Computed values

[ΔSCF with r2SCAN] hBN with C on B(0,0) B(1,0) B(1,1) N(0,-1) N(0,0) N(1,1) and O on N(2,1) and Be on B(1,-1) at (+3, −1)% strain: triplet above the ground state = 2.11 eV